Computed values

* β-carborundum, substitutional Pd impurity at the C site, charge +2, no free-carrier scattering, 1e20 defects/cm³: PBEsol (partly with r²SCAN force constants) + T-matrix and Boltzmann transport (remark: the same calculation in r2SCAN missed its lab check on dopants that give free carriers; the defect's scattering is probably a little low; from a small supercell, whose images affect the defect strongly) average rate of phonon scattering by defects at 2 THz 15 ns⁻¹, average rate of phonon scattering by defects at 3 THz 29 ns⁻¹, average rate of phonon scattering by defects at 4 THz 14 ns⁻¹, average rate of phonon scattering by defects at 6 THz 36 ns⁻¹, average rate of phonon scattering by defects at 8 THz 110 ns⁻¹, average rate of phonon scattering by defects at 12 THz 130 ns⁻¹
* c-boron nitride, substitutional Ti impurity at the B site, charge +1, no free-carrier scattering, 1e20 defects/cm³: HSE06 (partly with r²SCAN force constants) + T-matrix and Boltzmann transport (remark: the same calculation in r2SCAN missed its lab check on dopants that give free carriers; the defect's scattering is probably a little low; from a small supercell, whose images affect the defect strongly) average rate of phonon scattering by defects at 3 THz 1.1 ns⁻¹, average rate of phonon scattering by defects at 4 THz 5.2 ns⁻¹, average rate of phonon scattering by defects at 6 THz 290 ns⁻¹, average rate of phonon scattering by defects at 8 THz 230 ns⁻¹, average rate of phonon scattering by defects at 12 THz 100 ns⁻¹, average rate of phonon scattering by defects at 16 THz 120 ns⁻¹
* wurtzite beryllium monoxide in P6_3mc, substitutional Zn impurity at the Be site, neutral, 1e20 defects/cm³: r²SCAN + T-matrix and Boltzmann transport (remark: this method missed its lab check) average rate of phonon scattering by defects at 3 THz 6.5 ns⁻¹, average rate of phonon scattering by defects at 4 THz 88 ns⁻¹, average rate of phonon scattering by defects at 6 THz 160 ns⁻¹, average rate of phonon scattering by defects at 8 THz 68 ns⁻¹, average rate of phonon scattering by defects at 12 THz 76 ns⁻¹, average rate of phonon scattering by defects at 16 THz 89 ns⁻¹
* m-hafnium(IV) oxide, substitutional Sc impurity at the Hf site, charge -1, no free-carrier scattering, 1e20 defects/cm³: PBEsol (partly with r²SCAN force constants) + T-matrix and Boltzmann transport (remark: the same calculation in r2SCAN missed its lab check on dopants that give free carriers; the defect's scattering is probably a little low; the host's anharmonic force constants fit less well than usual) average rate of phonon scattering by defects at 1.5 THz 0.80 ns⁻¹, average rate of phonon scattering by defects at 2 THz 2.4 ns⁻¹, average rate of phonon scattering by defects at 3 THz 14 ns⁻¹, average rate of phonon scattering by defects at 4 THz 43 ns⁻¹, average rate of phonon scattering by defects at 6 THz 54 ns⁻¹, average rate of phonon scattering by defects at 8 THz 51 ns⁻¹
* carbon in Fd-3m, Cl substitutional, charge +2, 1 unpaired electron, no free-carrier scattering, 1e20 defects/cm³: HSE06 (partly with r²SCAN force constants) + T-matrix and Boltzmann transport (remark: the same calculation in r2SCAN missed its lab check on dopants that give free carriers; leaves out scattering by the defect's spin or reorientation; from a small supercell, whose images affect the defect strongly; the force constants are rough) average rate of phonon scattering by defects at 4 THz 1.3 ns⁻¹, average rate of phonon scattering by defects at 6 THz 15 ns⁻¹, average rate of phonon scattering by defects at 8 THz 280 ns⁻¹, average rate of phonon scattering by defects at 12 THz 220 ns⁻¹, average rate of phonon scattering by defects at 16 THz 140 ns⁻¹, average rate of phonon scattering by defects at 24 THz 140 ns⁻¹
* alpha-aluminum(III) oxide in R-3c, substitutional Zn impurity at the Al site, charge -1, no free-carrier scattering, 1e20 defects/cm³: r²SCAN + T-matrix and Boltzmann transport (remark: this method missed its lab check on dopants that give free carriers; the defect's scattering is probably a little low) average rate of phonon scattering by defects at 2 THz 0.36 ns⁻¹, average rate of phonon scattering by defects at 3 THz 3.2 ns⁻¹, average rate of phonon scattering by defects at 4 THz 44 ns⁻¹, average rate of phonon scattering by defects at 6 THz 160 ns⁻¹, average rate of phonon scattering by defects at 8 THz 85 ns⁻¹, average rate of phonon scattering by defects at 12 THz 110 ns⁻¹
* zinc-blende AlP in F-43m, Cl on P's site, charge +2, no free-carrier scattering, 1e20 defects/cm³: r²SCAN + T-matrix and Boltzmann transport (remark: this method missed its lab check on dopants that give free carriers; the defect's scattering is probably a little low) average rate of phonon scattering by defects at 1 THz 0.44 ns⁻¹, average rate of phonon scattering by defects at 1.5 THz 3.2 ns⁻¹, average rate of phonon scattering by defects at 2 THz 24 ns⁻¹, average rate of phonon scattering by defects at 3 THz 55 ns⁻¹, average rate of phonon scattering by defects at 4 THz 29 ns⁻¹, average rate of phonon scattering by defects at 6 THz 45 ns⁻¹
* IGZO in R3m, substitutional Ca impurity at the Zn site, ordered model, neutral, 1e20 defects/cm³: HSE06 (partly with r²SCAN force constants) + T-matrix and Boltzmann transport (remark: the same calculation in r2SCAN missed its lab check; the real, disordered material conducts heat much less well) average rate of phonon scattering by defects at 0.5 THz 0.021 ns⁻¹, average rate of phonon scattering by defects at 1 THz 0.27 ns⁻¹, average rate of phonon scattering by defects at 1.5 THz 1.7 ns⁻¹, average rate of phonon scattering by defects at 2 THz 3.8 ns⁻¹, average rate of phonon scattering by defects at 3 THz 28 ns⁻¹, average rate of phonon scattering by defects at 4 THz 13 ns⁻¹
* aluminium nitride, substitutional C impurity at the N site, charge -1, no free-carrier scattering, 1e20 defects/cm³: PBEsol (partly with r²SCAN force constants) + T-matrix and Boltzmann transport (remark: the same calculation in r2SCAN missed its lab check on dopants that give free carriers; the defect's scattering is probably a little low; the change in the bonds probably reaches beyond the atoms calculated) average rate of phonon scattering by defects at 2 THz 0.065 ns⁻¹, average rate of phonon scattering by defects at 3 THz 0.41 ns⁻¹, average rate of phonon scattering by defects at 4 THz 1.5 ns⁻¹, average rate of phonon scattering by defects at 6 THz 19 ns⁻¹, average rate of phonon scattering by defects at 8 THz 21 ns⁻¹, average rate of phonon scattering by defects at 12 THz 11 ns⁻¹
* aluminium arsenide, substitutional vanadium impurity at the Al site, neutral, 2 unpaired electrons, 1e20 defects/cm³: r²SCAN + T-matrix and Boltzmann transport (remark: this method missed its lab check; leaves out scattering by the defect's spin or reorientation) average rate of phonon scattering by defects at 0.5 THz 0.012 ns⁻¹, average rate of phonon scattering by defects at 1 THz 0.21 ns⁻¹, average rate of phonon scattering by defects at 1.5 THz 1.3 ns⁻¹, average rate of phonon scattering by defects at 2 THz 6.5 ns⁻¹, average rate of phonon scattering by defects at 3 THz 42 ns⁻¹, average rate of phonon scattering by defects at 4 THz 27 ns⁻¹
* zinc monoxide, substitutional Mg impurity at the Zn site, neutral, 1e20 defects/cm³: r²SCAN + T-matrix and Boltzmann transport (remark: this method missed its lab check) average rate of phonon scattering by defects at 1.5 THz 0.44 ns⁻¹, average rate of phonon scattering by defects at 2 THz 1.3 ns⁻¹, average rate of phonon scattering by defects at 3 THz 12 ns⁻¹, average rate of phonon scattering by defects at 4 THz 29 ns⁻¹
* elemental silicon, S substitutional, charge +2, no free-carrier scattering, 1e20 defects/cm³: r²SCAN + T-matrix and Boltzmann transport (remark: this method missed its lab check on dopants that give free carriers) average rate of phonon scattering by defects at 1 THz 0.030 ns⁻¹, average rate of phonon scattering by defects at 1.5 THz 0.16 ns⁻¹, average rate of phonon scattering by defects at 2 THz 0.57 ns⁻¹, average rate of phonon scattering by defects at 3 THz 4.2 ns⁻¹, average rate of phonon scattering by defects at 4 THz 31 ns⁻¹, average rate of phonon scattering by defects at 6 THz 38 ns⁻¹
* cubic boron monoarsenide in F-43m, substitutional Fe impurity at the B site, charge +1, no free-carrier scattering, 1e20 defects/cm³: r²SCAN + T-matrix and Boltzmann transport (remark: this method missed its lab check on dopants that give free carriers) average rate of phonon scattering by defects at 1.5 THz 0.29 ns⁻¹, average rate of phonon scattering by defects at 2 THz 1.1 ns⁻¹, average rate of phonon scattering by defects at 3 THz 14 ns⁻¹, average rate of phonon scattering by defects at 4 THz 130 ns⁻¹, average rate of phonon scattering by defects at 6 THz 58 ns⁻¹, average rate of phonon scattering by defects at 8 THz 30 ns⁻¹
* zinc-blende BP in F-43m, In on B's site, neutral, 1e20 defects/cm³: HSE06 (partly with r²SCAN force constants) + T-matrix and Boltzmann transport (remark: the same calculation in r2SCAN missed its lab check; from a small supercell, whose images affect the defect strongly) average rate of phonon scattering by defects at 1.5 THz 0.62 ns⁻¹, average rate of phonon scattering by defects at 2 THz 2.9 ns⁻¹, average rate of phonon scattering by defects at 3 THz 140 ns⁻¹, average rate of phonon scattering by defects at 4 THz 200 ns⁻¹, average rate of phonon scattering by defects at 6 THz 60 ns⁻¹, average rate of phonon scattering by defects at 8 THz 120 ns⁻¹
* indium monoarsenide, vacancy on In's site, charge -3, no free-carrier scattering, 1e20 defects/cm³: PBEsol (partly with r²SCAN force constants) + T-matrix and Boltzmann transport (remark: the same calculation in r2SCAN missed its lab check on dopants that give free carriers; the defect's scattering is probably a little low; from a small supercell, whose images affect the defect strongly; the host's gap nearly or wholly closes in this functional; a lower structure may have been missed; this charge state may not be the stable one) average rate of phonon scattering by defects at 0.5 THz 1.3 ns⁻¹, average rate of phonon scattering by defects at 1 THz 49 ns⁻¹, average rate of phonon scattering by defects at 1.5 THz 85 ns⁻¹, average rate of phonon scattering by defects at 2 THz 96 ns⁻¹
* germanium, Mg substitutional, charge -2, no free-carrier scattering, 1e20 defects/cm³: HSE06 (partly with r²SCAN force constants) + T-matrix and Boltzmann transport (remark: the same calculation in r2SCAN missed its lab check on dopants that give free carriers) average rate of phonon scattering by defects at 0.5 THz 0.090 ns⁻¹, average rate of phonon scattering by defects at 1 THz 1.8 ns⁻¹, average rate of phonon scattering by defects at 1.5 THz 17 ns⁻¹, average rate of phonon scattering by defects at 2 THz 140 ns⁻¹, average rate of phonon scattering by defects at 3 THz 59 ns⁻¹, average rate of phonon scattering by defects at 4 THz 14 ns⁻¹
* β-gallium sesquioxide in C2/m, substitutional Zr impurity at the Ga site, octahedral Ga site, charge +1, no free-carrier scattering, 1e20 defects/cm³: HSE06 (partly with r²SCAN force constants) + T-matrix and Boltzmann transport (remark: the same calculation in r2SCAN missed its lab check on dopants that give free carriers; the defect's scattering is probably a little low) average rate of phonon scattering by defects at 1.5 THz 0.77 ns⁻¹, average rate of phonon scattering by defects at 2 THz 4.5 ns⁻¹, average rate of phonon scattering by defects at 3 THz 67 ns⁻¹, average rate of phonon scattering by defects at 4 THz 76 ns⁻¹, average rate of phonon scattering by defects at 6 THz 38 ns⁻¹
* indium monophosphide, substitutional As impurity at the In site, charge +2, no free-carrier scattering, 1e20 defects/cm³: HSE06 (partly with r²SCAN force constants) + T-matrix and Boltzmann transport (remark: the same calculation in r2SCAN missed its lab check on dopants that give free carriers; the defect's scattering is probably a little low) average rate of phonon scattering by defects at 0.5 THz 0.014 ns⁻¹, average rate of phonon scattering by defects at 1 THz 0.31 ns⁻¹, average rate of phonon scattering by defects at 1.5 THz 4.7 ns⁻¹, average rate of phonon scattering by defects at 2 THz 48 ns⁻¹, average rate of phonon scattering by defects at 3 THz 83 ns⁻¹
* zinc-blende Ge0.5Si0.5, substitutional B impurity at the Ge site, ordered model, charge -1, no free-carrier scattering, 1e20 defects/cm³: PBEsol (partly with r²SCAN force constants) + T-matrix and Boltzmann transport (remark: the same calculation in r2SCAN missed its lab check on dopants that give free carriers; the real, disordered material conducts heat much less well) average rate of phonon scattering by defects at 0.5 THz 0.010 ns⁻¹, average rate of phonon scattering by defects at 1 THz 0.17 ns⁻¹, average rate of phonon scattering by defects at 1.5 THz 0.97 ns⁻¹, average rate of phonon scattering by defects at 2 THz 4.6 ns⁻¹, average rate of phonon scattering by defects at 3 THz 59 ns⁻¹, average rate of phonon scattering by defects at 4 THz 81 ns⁻¹
* magnesium monoxide, substitutional Co impurity at the Mg site, charge +1, no free-carrier scattering, 1e20 defects/cm³: r²SCAN + T-matrix and Boltzmann transport (remark: this method missed its lab check on dopants that give free carriers; the defect's scattering is probably a little low) average rate of phonon scattering by defects at 2 THz 0.18 ns⁻¹, average rate of phonon scattering by defects at 3 THz 1.0 ns⁻¹, average rate of phonon scattering by defects at 4 THz 4.0 ns⁻¹, average rate of phonon scattering by defects at 6 THz 36 ns⁻¹, average rate of phonon scattering by defects at 8 THz 64 ns⁻¹, average rate of phonon scattering by defects at 12 THz 81 ns⁻¹
* cassiterite (tin(IV) oxide), substitutional Li impurity at the Sn site, charge -3, no free-carrier scattering, 1e20 defects/cm³: HSE06 (partly with r²SCAN force constants) + T-matrix and Boltzmann transport (remark: the same calculation in r2SCAN missed its lab check on dopants that give free carriers; the defect's scattering is probably a little low) average rate of phonon scattering by defects at 1.5 THz 3.0 ns⁻¹, average rate of phonon scattering by defects at 2 THz 9.9 ns⁻¹, average rate of phonon scattering by defects at 3 THz 71 ns⁻¹, average rate of phonon scattering by defects at 4 THz 92 ns⁻¹, average rate of phonon scattering by defects at 6 THz 160 ns⁻¹, average rate of phonon scattering by defects at 8 THz 120 ns⁻¹
* gallium monophosphide, substitutional Mo impurity at the Ga site, charge -1, no free-carrier scattering, 1e20 defects/cm³: PBEsol (partly with r²SCAN force constants) + T-matrix and Boltzmann transport (remark: the same calculation in r2SCAN missed its lab check on dopants that give free carriers; the defect's scattering is probably a little low; from a small supercell, whose images affect the defect strongly) average rate of phonon scattering by defects at 0.5 THz 0.0039 ns⁻¹, average rate of phonon scattering by defects at 1 THz 0.060 ns⁻¹, average rate of phonon scattering by defects at 1.5 THz 0.41 ns⁻¹, average rate of phonon scattering by defects at 2 THz 4.3 ns⁻¹, average rate of phonon scattering by defects at 3 THz 38 ns⁻¹
* gallium(III) antimonide, substitutional P impurity at the Sb site, neutral, 1e20 defects/cm³: HSE06 (partly with r²SCAN force constants) + T-matrix and Boltzmann transport (remark: the same calculation in r2SCAN missed its lab check) average rate of phonon scattering by defects at 0.5 THz 0.031 ns⁻¹, average rate of phonon scattering by defects at 1 THz 0.58 ns⁻¹, average rate of phonon scattering by defects at 1.5 THz 7.5 ns⁻¹, average rate of phonon scattering by defects at 2 THz 40 ns⁻¹, average rate of phonon scattering by defects at 3 THz 55 ns⁻¹
* gallium mononitride, substitutional Bi impurity at the Ga site, neutral, 1e20 defects/cm³: PBEsol (partly with r²SCAN force constants) + T-matrix and Boltzmann transport (remark: the same calculation in r2SCAN missed its lab check) average rate of phonon scattering by defects at 1 THz 0.84 ns⁻¹, average rate of phonon scattering by defects at 1.5 THz 11 ns⁻¹, average rate of phonon scattering by defects at 2 THz 300 ns⁻¹, average rate of phonon scattering by defects at 3 THz 73 ns⁻¹, average rate of phonon scattering by defects at 4 THz 53 ns⁻¹, average rate of phonon scattering by defects at 6 THz 49 ns⁻¹